First-principles data

Calculations on the monoclinic In₂Ge₂O₇ (111) surface with r2SCAN meta-GGA yield a surface energy of 1.06 J/m2.
Calculations on the (110) surface of Al2CTe in I-42d with r2SCAN+rVV10 yield a surface energy of 1.31 J/m2.
With r2SCAN meta-GGA, we obtain for the (001) surface plane of barium indium selenide BaIn₄Se₇ in #31 a surface energy of 0.41 J/m2.
With r2SCAN meta-GGA, we obtain for the (010) surface plane of calcium cobalt iridium oxide Ca₂CoIrO₆ in #14 a surface energy of 1.18 J/m2.